Calculated properties

At the r²SCAN level, Ca4Ta3NbN8 (R-3m) shows a shear modulus of 155 GPa and an elastic modulus (E) of 374 GPa. At the r²SCAN level, ordered CuInSe₁.₅S₀.₅ (C2) shows a shear modulus of 24 GPa and an elastic modulus (E) of 65 GPa. According to r²SCAN+rVV10, Mo₂Re (P3̄m1) has a shear modulus of 143 GPa and an elastic modulus (E) of 373 GPa. At the r²SCAN+rVV10 level, Li₃ScTi₄Co₂Ni₃Ge₅ (P1) shows a shear modulus of 94 GPa and an elastic modulus (E) of 232 GPa. According to r²SCAN, ScTi₂B₂N₂ (P3̄m1) has a shear modulus of 219 GPa and an elastic modulus (E) of 511 GPa. At the r²SCAN level, α-ThSi2-type SrSi₂ shows a shear modulus of 43 GPa and an elastic modulus (E) of 102 GPa. At the r²SCAN level, Ta2Zn3Al14Ge (I4/mmm) shows a shear modulus of 50 GPa and an elastic modulus (E) of 130 GPa. According to r²SCAN, ordered In₀.₅Al₁.₅Te₃ (Pm) has a shear modulus of 15 GPa and an elastic modulus (E) of 38 GPa. According to r²SCAN+rVV10, CaNd₂Te₄ (I4̄2d) has a shear modulus of 27 GPa and an elastic modulus (E) of 70 GPa. According to r²SCAN+U, Ag₃Cu₈AuO₆ (P1̄) has a shear modulus of 8 GPa and an elastic modulus (E) of 24 GPa. At the r²SCAN+rVV10 level, ε-Bi2O3 (Pccn) shows a shear modulus of 29 GPa and an elastic modulus (E) of 69 GPa. In the lab, Bi2O3 (β (tetragonal)) shows a Young's modulus of 90 GPa (490 nm film on fused quartz, (021) oriented, nanoindentation). According to r²SCAN, Sc₃As₂Se (Immm) has a shear modulus of 63 GPa and an elastic modulus (E) of 152 GPa. According to GGA-PBEsol, Zr2Rh2GeTe (P-4m2) has a shear modulus of 64 GPa and an elastic modulus (E) of 170 GPa. At the r²SCAN+U level, YCuO₃ (Pnma) shows a shear modulus of 67 GPa and an elastic modulus (E) of 174 GPa. According to r²SCAN+rVV10, PtSn₃Se₄S₄ (P3̄m1) has a shear modulus of 22 GPa and an elastic modulus (E) of 56 GPa. According to r²SCAN, double perovskite Ca₂AlTaO₆ has a shear modulus of 113 GPa and an elastic modulus (E) of 283 GPa. At the r²SCAN level, AgBe3AlO5 (P-3m1) shows a shear modulus of 90 GPa and an elastic modulus (E) of 236 GPa. According to r²SCAN+rVV10, BiMgCdAlTe2 (P3m1) has a shear modulus of 17 GPa and an elastic modulus (E) of 44 GPa. At the r²SCAN+rVV10 level, Pb₇Bi₄Te₁₁Se₂ (C2/m) shows a shear modulus of 18 GPa and an elastic modulus (E) of 46 GPa. According to r²SCAN, PtSiP4 (P21/c) has a shear modulus of 111 GPa and an elastic modulus (E) of 268 GPa. At the r²SCAN level, Ba2MoO5 (P212121) shows a shear modulus of 40 GPa and an elastic modulus (E) of 100 GPa. At the r²SCAN level, CoAl₅Te₃O₁₈ (P321) shows a shear modulus of 142 GPa and an elastic modulus (E) of 353 GPa. According to r²SCAN, Ti3B4C (R-3m) has a shear modulus of 248 GPa and an elastic modulus (E) of 563 GPa. At the r²SCAN level, Hf2Ti2Al3 (P6/mmm) shows a shear modulus of 97 GPa and an elastic modulus (E) of 231 GPa. At the GGA-PBEsol level, HfTaGe₂As₂ (P4mm) shows a shear modulus of 91 GPa and an elastic modulus (E) of 224 GPa. According to r²SCAN+rVV10, Hf₄S₇Cl (P3m1) has a shear modulus of 26 GPa and an elastic modulus (E) of 63 GPa. According to r²SCAN, ReOs₆Ir (Pmm2) has a shear modulus of 270 GPa and an elastic modulus (E) of 668 GPa. At the r²SCAN level, SrMn2GaAs3 (R3m) shows a shear modulus of 29 GPa and an elastic modulus (E) of 75 GPa. According to r²SCAN, Sc₂TcAu (Fm3̄m) has a shear modulus of 56 GPa and an elastic modulus (E) of 147 GPa. According to r²SCAN, NaLi₂In₃Se₃S₃ (P31m) has a shear modulus of 23 GPa and an elastic modulus (E) of 58 GPa. According to r²SCAN+rVV10, As₄S₃ (R3m) has a shear modulus of 9 GPa and an elastic modulus (E) of 21 GPa. According to r²SCAN, Nb₆NiIn (Pm3̄) has a shear modulus of 70 GPa and an elastic modulus (E) of 185 GPa.